Calculated properties

Pb3MoO6 (No. 12), -3% (001) biaxial strain, out-of-plane dimension fixed by HSE06 → photon energy at which the absorption coefficient reaches 10 μm⁻¹ 2.949 eV, R at 589 nm 22.78 %, refractive index n (λ = 589 nm) 2.826, extinction coefficient κ (λ = 589 nm) 0.006, refractive index n (λ = 193 nm) 2.049, extinction coefficient κ (λ = 193 nm) 1.341
Mg3BN3 (No. 123), (001) biaxial strain, ε = +1% by HSE12s → photon energy at which the absorption coefficient reaches 10 μm⁻¹ 4.703 eV, R at 589 nm 11.89 %, refractive index n (λ = 589 nm) 2.052, extinction coefficient κ (λ = 589 nm) 0.032, refractive index n (λ = 193 nm) 2.237, extinction coefficient κ (λ = 193 nm) 0.449
LiYO2 (No. 129), keeping the LiBiO2 lattice by TPSS → photon energy at which the absorption coefficient reaches 10 μm⁻¹ 4.927 eV, R at 589 nm 11.51 %, refractive index n (λ = 589 nm) 2.027, extinction coefficient κ (λ = 589 nm) 0.011, refractive index n (λ = 193 nm) 2.620, extinction coefficient κ (λ = 193 nm) 0.806
Mg3Al2P4 (No. 15), at p = 1.5 GPa by DD-PBE0 → photon energy at which the absorption coefficient reaches 10 μm⁻¹ 3.308 eV, R at 589 nm 26.84 %, refractive index n (λ = 589 nm) 3.150, extinction coefficient κ (λ = 589 nm) 0.000, refractive index n (λ = 193 nm) 1.821, extinction coefficient κ (λ = 193 nm) 2.890
LiBi2NbO6 (No. 146), R3 site ordering, fraction of unlike pairs = 71% by r2SCAN (remark: doubtful: a label or description may not fit the structure that was computed) → photon energy at which the absorption coefficient reaches 10 μm⁻¹ 3.517 eV, R at 589 nm 19.18 %, refractive index n (λ = 589 nm) 2.558, extinction coefficient κ (λ = 589 nm) 0.000, refractive index n (λ = 193 nm) 2.377, extinction coefficient κ (λ = 193 nm) 1.598
CdGeO3 (No. 161), keeping the ZnGeO3 lattice by HSE06 → photon energy at which the absorption coefficient reaches 10 μm⁻¹ 5.749 eV, R at 589 nm 10.21 %, refractive index n (λ = 589 nm) 1.939, extinction coefficient κ (λ = 589 nm) 0.000, refractive index n (λ = 193 nm) 2.260, extinction coefficient κ (λ = 193 nm) 0.239
Y3GaO6 (Cmc21), at 2.5 GPa by HSE06 → photon energy at which the absorption coefficient reaches 10 μm⁻¹ 6.357 eV, R at 589 nm 9.855 %, refractive index n (λ = 589 nm) 1.915, extinction coefficient κ (λ = 589 nm) 0.000, refractive index n (λ = 193 nm) 2.395, extinction coefficient κ (λ = 193 nm) 0.168
orthorhombic SiS2 (No. 72), -4.5% (010) biaxial strain, out-of-plane dimension fixed by r2SCAN+D3(BJ) → photon energy at which the absorption coefficient reaches 10 μm⁻¹ 4.306 eV, R at 589 nm 15.70 %, refractive index n (λ = 589 nm) 2.313, extinction coefficient κ (λ = 589 nm) 0.000, refractive index n (λ = 193 nm) 3.269, extinction coefficient κ (λ = 193 nm) 1.450
ordered Tl2Cd0.5Hg0.5SiS4 (No. 111) by MVS → photon energy at which the absorption coefficient reaches 10 μm⁻¹ 2.484 eV, R at 589 nm 25.33 %, refractive index n (λ = 589 nm) 3.026, refractive index n (λ = 193 nm) 1.931, extinction coefficient κ (λ = 193 nm) 1.907
SrSnO3 (No. 127), keeping the CaSnO3 lattice by r2SCAN → photon energy at which the absorption coefficient reaches 10 μm⁻¹ 4.827 eV, R at 589 nm 10.61 %, refractive index n (λ = 589 nm) 1.966, extinction coefficient κ (λ = 589 nm) 0.000, refractive index n (λ = 193 nm) 2.276, extinction coefficient κ (λ = 193 nm) 0.281
ordered Hf0.5Zr0.5SiO4 (No. 111), keeping the HfZrTi2O8 lattice by PBEsol → photon energy at which the absorption coefficient reaches 10 μm⁻¹ 4.270 eV, R at 589 nm 17.76 %, refractive index n (λ = 589 nm) 2.437, extinction coefficient κ (λ = 589 nm) 0.199, refractive index n (λ = 193 nm) 2.695, extinction coefficient κ (λ = 193 nm) 0.867
cubic PbHfO3 (Pm-3m) by RS-DDH → photon energy at which the absorption coefficient reaches 10 μm⁻¹ 4.242 eV, R at 589 nm 17.34 %, refractive index n (λ = 589 nm) 2.427, extinction coefficient κ (λ = 589 nm) 0.000, refractive index n (λ = 193 nm) 2.621, extinction coefficient κ (λ = 193 nm) 1.302
γ-GeTe (No. 62), at p = 1 GPa by rev-vdW-DF2 → photon energy at which the absorption coefficient reaches 10 μm⁻¹ 0.579 eV, R at 589 nm 81.07 %, extinction coefficient κ (λ = 589 nm) 6.621, refractive index n (λ = 193 nm) 1.797, extinction coefficient κ (λ = 193 nm) 2.101 [expt.: GeTe (R3m) at ambient pressure: refractive index 6 (polycrystal, 298 K, zero-frequency limit, electronic part only)]
Ga2PN (No. 38) by r2SCAN → photon energy at which the absorption coefficient reaches 10 μm⁻¹ 2.178 eV, R at 589 nm 28.60 %, refractive index n (λ = 589 nm) 3.234, extinction coefficient κ (λ = 589 nm) 0.438, refractive index n (λ = 193 nm) 1.844, extinction coefficient κ (λ = 193 nm) 2.145
ilmenite-type CuVO3 (No. 148) by r2SCAN → photon energy at which the absorption coefficient reaches 10 μm⁻¹ 0.904 eV, R at 589 nm 54.84 %, refractive index n (λ = 589 nm) 2.369, extinction coefficient κ (λ = 589 nm) 3.104, refractive index n (λ = 193 nm) 2.069, extinction coefficient κ (λ = 193 nm) 0.585
MgAsP (No. 21), [001]–[010] shear strain: +2.25% by r2SCAN → photon energy at which the absorption coefficient reaches 10 μm⁻¹ 2.360 eV, R at 589 nm 33.18 %, refractive index n (λ = 589 nm) 3.709, extinction coefficient κ (λ = 589 nm) 0.161, refractive index n (λ = 193 nm) 1.588, extinction coefficient κ (λ = 193 nm) 2.541